According to r2SCAN meta-GGA, orthorhombic Mg2CdV2O8 (space group Cmce) has an E_f of -2.6 eV per atom.
At the HSE06 hybrid DFT level, cubic Sb12SiO20 (space group I23) shows an E_f of -1.3 eV per atom.